* Cu₃AlPt₂TaTi (Pmm2): r²SCAN (remark: doubtful: the cell and its end members may not have kept one structure) energy of mixing from TiTaPt2Al4 and TiTaPt2Cu4 in the Pmm2 structure -1.390 meV/atom